Calculated properties

| formula | space group | system | theory | DOS within ~0.4 eV of E_F [states/eV per atom] |
|---|---|---|---|---|
| WGeSi | #107 | neutral vacant Ge site (Va_Ge), 27-site supercell | AM05 | 0.341 |